Calculated properties

formula	space group	theory	remark	B0 [GPa]
Ti5Mo	P-3m1	MACE-MPA-0 (machine-learned potential)	doubtful: the cell is unstable against strain in DFT	110
LiIrGe2O6	R3	HSE06	-	194
Ni5Fe	P4/mmm	EAM (force field)	-	218
Cu3PSSe3	Cm	r²SCAN	-	75